Calculated properties

Ag2CuIn4 (space group C2/m), (001) surface, 16.2 Å film / r2SCAN / computed bandgap 0.00 eV
Mg3CaSr2, (110)-oriented slab, film thickness ~9 Å, plane indexed on the ordered lattice, Y replacing the outermost Ca atoms / HISS+SOC / computed bandgap 0.00 eV